Crystal; Space group; System; Functional; Remark; Result
α-Al2O3; R-3c; Zr-C pair (Zr_Al–C_Al), charge -1, spin 1/2, about C1 symmetry, nucleus: Al with 6 O at 1.81 to 2.04 Å, 3.13 Å from the atom with the most spin; r2SCAN on HSE06 geometries; this charge is never the stable one; "quadrupole coupling eQVzz/h of ²⁷Al 3.63 MHz; net spin on the atom (in its Voronoi cell) 0.007 electrons"
TiN(100) surface without adsorbates; -; reaction W(CO)6 → W(CO)5* + CO* (dissociative adsorption), 1.16 nm² cell; rev-vdW-DF2//r2SCAN+rVV10; "not checked against measurements; its electronic state is in doubt"; "adsorption energy before reaction (negative if bound) -1.13 eV; reaction energy (from the separated reactants to the product) -1.87 eV"
Zn2SnO4 (P4122) with Hf on 3.12% of the Zn sites (7.7×10²⁰ cm⁻³); -; periodic array of neutral dopants, site beside 6 O, at the undoped r2SCAN lattice, no spin-orbit coupling; LAK on r2SCAN geometries; not checked against measurements; number of free electrons per dopant 2
cyclo[C(CH2CH2)CHCHCHCH]* + O* → cyclo[C(CH2CH)CHCHCHCH]* + OH* on Ir(100); -; -; RPBE//rev-vdW-DF2; not checked against measurements; reaction energy (each species adsorbed separately) -0.49 eV
Si; -; O-F pair (O_i–F_i), net spin 0 μB at charge +1 and 1 μB at charge 0; r2SCAN meta-GGA; one charge is never the lowest (negative U); "mass-weighted displacement ΔQ between the charge states (+1/0) 2.80 amu^½ Å; largest displacement of an atom between the charge states (+1/0) 0.43 Å"
gaseous GaMe2(hmds); -; name: (bis(trimethylsilyl)amido)dimethylgallium; ωB97X-D3(BJ); -; "Hirshfeld charge on the Ga atom 0.54 e; Hirshfeld charge on each methyl ligand -0.15 e; Hirshfeld charge on the bis(trimethylsilyl)amido ligand -0.23 e"
Ti2N; P42/mnm; Pd migration by the vacancy mechanism, on Ti's site, paired with a vacancy of Ti; RPBE on r2SCAN geometries; "not checked against measurements; activation energies built on it missed their lab check"; "migration barrier (in all three dimensions) 2.16 eV; top of the highest hop in which the guest moves (above the lowest guest-vacancy pair) 0.99 eV"
restructured form of adsorbate-free C54-TiSi2(001) after adsorbing 5.1 S per nm²; -; 1.57 nm² cell; r2SCAN+rVV10; a rebuilt layer, which a real surface needn't reach; "mean Bader charge (added S bonded to 2 Si and 2 Ti) -1.31 e; mean S-Ti bond length (added S bonded to 2 Si and 2 Ti) 2.833 Å; mean S-Si bond length (added S bonded to 2 Si and 2 Ti) 2.260 Å"